{"formula": "(Mg, Zr)-codoped w-AlN with Mg on 16.7% and Zr on 16.7% of cation sites", "case": "(0001) growth plane, +1% biaxial strain, disorder represented by a single quasi-random Al32Mg8Zr8N48 supercell", "xc": "r²SCAN", "remark": "the same calculation in r2SCAN+rVV10 missed its lab check", "basal-plane high-frequency permittivity ε_∞,11, 3 ∥ c": 4.92, "optical dielectric constant along the c-axis": 5.14}
{"formula": "wurtzite Al0.75Sc0.25N with As on 4.17% of the anion sites", "case": "stress-free, one quasi-random Al36Sc12N46As2 cell", "xc": "HSE", "remark": "the same calculation in r2SCAN+rVV10 missed its lab check", "basal-plane high-frequency permittivity ε_∞,11, 3 ∥ c": 4.88, "optical dielectric constant along the c-axis": 5.11}
{"formula": "(Zn, Si)-codoped w-AlN with Zn on 8.33% and Si on 8.33% of cation sites", "case": "(0001) growth plane, +1% biaxial strain, disorder represented by a single quasi-random Al40Zn4Si4N48 supercell", "xc": "GGA-PBEsol", "remark": "the same calculation in r2SCAN+rVV10 missed its lab check", "basal-plane high-frequency permittivity ε_∞,11, 3 ∥ c": 4.73, "optical dielectric constant along the c-axis": 4.97}
{"formula": "Sc-substituted wurtzite AlN (33.3% cation-site substitution)", "case": "(0001) growth plane, +1% biaxial strain, disorder represented by a single quasi-random Al32Sc16N48 supercell", "xc": "r²SCAN", "remark": "the same calculation in r2SCAN+rVV10 missed its lab check", "basal-plane high-frequency permittivity ε_∞,11, 3 ∥ c": 4.97, "optical dielectric constant along the c-axis": 5.23}
{"formula": "wurtzite Al0.75Sc0.25N with Zn on 6.25% of the cation sites and compensating vacancies on 2.08% of the N sites", "case": "stress-free, one quasi-random Al33Sc12Zn3N47 cell", "xc": "GGA-PBEsol", "remark": "the same calculation in r2SCAN+rVV10 missed its lab check", "basal-plane high-frequency permittivity ε_∞,11, 3 ∥ c": 5.35, "optical dielectric constant along the c-axis": 5.68}
{"formula": "La-substituted wurtzite AlN (25% cation-site substitution)", "case": "zero external stress, random alloy modelled by one Al36La12N48 SQS", "xc": "GGA-PBEsol", "remark": "the same calculation in r2SCAN+rVV10 missed its lab check", "basal-plane high-frequency permittivity ε_∞,11, 3 ∥ c": 6.18, "optical dielectric constant along the c-axis": 6.23}
{"formula": "wurtzite Al0.75Sc0.25N doped with Si (18.8% of cation sites), charge-compensated by cation vacancies (6.25% of cation sites)", "case": "zero external stress, random alloy modelled by one Al24Sc12Si9N48 SQS", "xc": "r²SCAN", "remark": "the same calculation in r2SCAN+rVV10 missed its lab check", "basal-plane high-frequency permittivity ε_∞,11, 3 ∥ c": 4.84, "optical dielectric constant along the c-axis": 5.05}
{"formula": "wurtzite GaN with Sc on 41.7% of the cation sites", "case": "(0001) film at -2% biaxial strain, one quasi-random Ga28Sc20N48 cell", "xc": "r²SCAN", "remark": "the same calculation in r2SCAN+rVV10 missed its lab check", "basal-plane high-frequency permittivity ε_∞,11, 3 ∥ c": 5.75, "optical dielectric constant along the c-axis": 5.94}
{"formula": "(Zn, Hf)-codoped w-Al0.67Sc0.33N with Zn on 2.08% and Hf on 2.08% of cation sites", "case": "zero external stress, random alloy modelled by one Al30Sc16HfZnN48 SQS", "xc": "GGA-PBEsol", "remark": "the same calculation in r2SCAN+rVV10 missed its lab check", "basal-plane high-frequency permittivity ε_∞,11, 3 ∥ c": 5.50, "optical dielectric constant along the c-axis": 5.85}
{"formula": "Be-substituted wurtzite ZnO (25% cation-site substitution)", "case": "(0001) growth plane, +2% biaxial strain, disorder represented by a single quasi-random Zn36Be12O48 supercell", "xc": "GGA-PBEsol", "remark": "the same calculation in r2SCAN+rVV10 missed its lab check", "basal-plane high-frequency permittivity ε_∞,11, 3 ∥ c": 4.35, "optical dielectric constant along the c-axis": 4.41}
{"formula": "wurtzite Al0.75Sc0.25N with B on 8.33% of the cation sites", "case": "(0001) film at 0% biaxial strain, one quasi-random Al32Sc12B4N48 cell", "xc": "GGA-PBEsol", "remark": "the same calculation in r2SCAN+rVV10 missed its lab check", "basal-plane high-frequency permittivity ε_∞,11, 3 ∥ c": 5.34, "optical dielectric constant along the c-axis": 5.58}
{"formula": "(Zn, V)-codoped w-AlN with Zn on 16.7% and V on 8.33% of cation sites", "case": "zero external stress, random alloy modelled by one Al36Zn8V4N48 SQS", "xc": "HSE", "remark": "the same calculation in r2SCAN+rVV10 missed its lab check", "basal-plane high-frequency permittivity ε_∞,11, 3 ∥ c": 4.84, "optical dielectric constant along the c-axis": 5.10}
{"formula": "wurtzite AlN with oxygen substituted on 6.25% of anion sites and a compensating cation-vacancy concentration of 2.08% of cation sites", "case": "Al47N45O3 supercell, zero stress", "xc": "GGA-PBEsol", "remark": "the same calculation in r2SCAN+rVV10 missed its lab check", "basal-plane high-frequency permittivity ε_∞,11, 3 ∥ c": 4.43, "optical dielectric constant along the c-axis": 4.64}
{"formula": "(Na, In)-codoped w-ZnO with Na on 4.17% and In on 4.17% of cation sites", "case": "zero external stress, random alloy modelled by one Zn44Na2In2O48 SQS", "xc": "GGA-PBEsol", "remark": "the same calculation in r2SCAN+rVV10 missed its lab check", "basal-plane high-frequency permittivity ε_∞,11, 3 ∥ c": 5.34, "optical dielectric constant along the c-axis": 5.36}
{"formula": "Be/O co-substituted wurtzite Al0.67Sc0.33N (4.17% of cation sites Be, 4.17% of anion sites O)", "case": "zero external stress, random alloy modelled by one Al30Sc16Be2N46O2 SQS", "xc": "GGA-PBEsol", "remark": "the same calculation in r2SCAN+rVV10 missed its lab check", "basal-plane high-frequency permittivity ε_∞,11, 3 ∥ c": 5.32, "optical dielectric constant along the c-axis": 5.64}
{"formula": "wurtzite ZnO doped with La (12.5% of cation sites), charge-compensated by cation vacancies (6.25% of cation sites)", "case": "zero external stress, random alloy modelled by one Zn39La6O48 SQS", "xc": "r2SCAN+rVV10", "remark": "this method missed its lab check; the cell is held, and may deform if free", "basal-plane high-frequency permittivity ε_∞,11, 3 ∥ c": 4.21, "optical dielectric constant along the c-axis": 4.28}
{"formula": "wurtzite Al0.75Sc0.25N doped with Si (12.5% of cation sites), charge-compensated by cation vacancies (4.17% of cation sites)", "case": "zero external stress, random alloy modelled by one Al28Sc12Si6N48 SQS", "xc": "r2SCAN+rVV10", "remark": "this method missed its lab check", "basal-plane high-frequency permittivity ε_∞,11, 3 ∥ c": 4.85, "optical dielectric constant along the c-axis": 5.02}
{"formula": "wurtzite ZnO with Mg on 33.3% of the cation sites", "case": "(0001) film at 0% biaxial strain, one quasi-random Zn32Mg16O48 cell", "xc": "GGA-PBEsol", "remark": "the same calculation in r2SCAN+rVV10 missed its lab check", "basal-plane high-frequency permittivity ε_∞,11, 3 ∥ c": 4.10, "optical dielectric constant along the c-axis": 4.19}
{"formula": "Gd-substituted wurtzite AlN (8.33% cation-site substitution)", "case": "(0001) growth plane, 0% biaxial strain, disorder represented by a single quasi-random Al44Gd4N48 supercell", "xc": "DFT-LDA", "remark": "the same calculation in r2SCAN+rVV10 missed its lab check", "basal-plane high-frequency permittivity ε_∞,11, 3 ∥ c": 4.84, "optical dielectric constant along the c-axis": 5.02}
{"formula": "B4 Zn0.67Mg0.33O with 2.08 uncompensated O vacancies per 100 O sites", "case": "zero external stress, random alloy modelled by one Zn32Mg16O47 SQS", "xc": "r2SCAN+rVV10", "remark": "this method missed its lab check", "basal-plane high-frequency permittivity ε_∞,11, 3 ∥ c": 3.77, "optical dielectric constant along the c-axis": 3.83}
{"formula": "wurtzite Al0.75Sc0.25N with Ca on 8.33% of the cation sites and Zr on 8.33% of the cation sites", "case": "stress-free, one quasi-random Al28Sc12Zr4Ca4N48 cell", "xc": "HSE", "remark": "the same calculation in r2SCAN+rVV10 missed its lab check", "basal-plane high-frequency permittivity ε_∞,11, 3 ∥ c": 4.92, "optical dielectric constant along the c-axis": 5.15}
{"formula": "(Be, Sn)-codoped w-AlN with Be on 25% and Sn on 25% of cation sites", "case": "zero external stress, random alloy modelled by one Al24Be12Sn12N48 SQS", "xc": "r2SCAN+rVV10", "remark": "this method missed its lab check", "basal-plane high-frequency permittivity ε_∞,11, 3 ∥ c": 5.12, "optical dielectric constant along the c-axis": 5.32}
{"formula": "wurtzite AlN with Zn on 12.5% of the cation sites and compensating vacancies on 4.17% of the N sites", "case": "zero external stress, random alloy modelled by one Al42Zn6N46 SQS", "xc": "r2SCAN+rVV10", "remark": "this method missed its lab check", "basal-plane high-frequency permittivity ε_∞,11, 3 ∥ c": 4.47, "optical dielectric constant along the c-axis": 4.74}
{"formula": "(Ca, V)-codoped w-AlN with Ca on 33.3% and V on 16.7% of cation sites", "case": "zero external stress, random alloy modelled by one Al24Ca16V8N48 SQS", "xc": "GGA-PBEsol", "remark": "the same calculation in r2SCAN+rVV10 missed its lab check", "basal-plane high-frequency permittivity ε_∞,11, 3 ∥ c": 6.50, "optical dielectric constant along the c-axis": 6.64}
{"formula": "Gd-substituted wurtzite GaN (41.7% cation-site substitution)", "case": "zero external stress, random alloy modelled by one Ga28Gd20N48 SQS", "xc": "DFT-LDA", "remark": "the same calculation in r2SCAN+rVV10 missed its lab check", "basal-plane high-frequency permittivity ε_∞,11, 3 ∥ c": 6.94, "optical dielectric constant along the c-axis": 6.94}
{"formula": "(Be, Hf)-codoped w-AlN with Be on 8.33% and Hf on 8.33% of cation sites", "case": "zero external stress, random alloy modelled by one Al40Be4Hf4N48 SQS", "xc": "HSE", "remark": "the same calculation in r2SCAN+rVV10 missed its lab check", "basal-plane high-frequency permittivity ε_∞,11, 3 ∥ c": 4.42, "optical dielectric constant along the c-axis": 4.66}
{"formula": "wurtzite AlN doped with Hf (6.25% of cation sites), charge-compensated by cation vacancies (2.08% of cation sites)", "case": "(0001) growth plane, +2% biaxial strain, disorder represented by a single quasi-random Al44Hf3N48 supercell", "xc": "r²SCAN", "remark": "the same calculation in r2SCAN+rVV10 missed its lab check", "basal-plane high-frequency permittivity ε_∞,11, 3 ∥ c": 4.43, "optical dielectric constant along the c-axis": 4.60}
{"formula": "(Mg, Zr)-codoped w-GaN with Mg on 8.33% and Zr on 8.33% of cation sites", "case": "(0001) growth plane, +2% biaxial strain, disorder represented by a single quasi-random Ga40Mg4Zr4N48 supercell", "xc": "r2SCAN+rVV10", "remark": "this method missed its lab check", "basal-plane high-frequency permittivity ε_∞,11, 3 ∥ c": 5.74, "optical dielectric constant along the c-axis": 5.81}
{"formula": "wurtzite AlN with Sc on 25% of the cation sites, with the dopants filling adjacent basal planes in turn", "case": "stress-free, Al36Sc12N48 cell", "xc": "DFT-LDA", "remark": "the same calculation in r2SCAN+rVV10 missed its lab check", "basal-plane high-frequency permittivity ε_∞,11, 3 ∥ c": 5.31, "optical dielectric constant along the c-axis": 5.28}
{"formula": "(Ca, Ta)-codoped w-AlN with Ca on 8.33% and Ta on 4.17% of cation sites", "case": "zero external stress, random alloy modelled by one Al42Ca4Ta2N48 SQS", "xc": "r²SCAN", "remark": "the same calculation in r2SCAN+rVV10 missed its lab check", "basal-plane high-frequency permittivity ε_∞,11, 3 ∥ c": 4.48, "optical dielectric constant along the c-axis": 4.68}
{"formula": "wurtzite Ga0.75Sc0.25N with Y on 2.08% of the cation sites", "case": "stress-free, one quasi-random Ga35Sc12YN48 cell", "xc": "DFT-LDA", "remark": "the same calculation in r2SCAN+rVV10 missed its lab check", "basal-plane high-frequency permittivity ε_∞,11, 3 ∥ c": 6.11, "optical dielectric constant along the c-axis": 6.27}
{"formula": "(Ca, V)-codoped w-AlN with Ca on 8.33% and V on 4.17% of cation sites", "case": "zero external stress, random alloy modelled by one Al42Ca4V2N48 SQS", "xc": "r2SCAN+rVV10", "remark": "this method missed its lab check", "basal-plane high-frequency permittivity ε_∞,11, 3 ∥ c": 4.63, "optical dielectric constant along the c-axis": 4.85}